DFT results

[r²SCAN+rVV10] monoclinic AgZnGaSe3 [Cm, monoclinic]: mh* along b = 0.29 m0, effective hole mass along the crystallographic c axis = 2.0 m0, hole effective mass along a* = 10 m0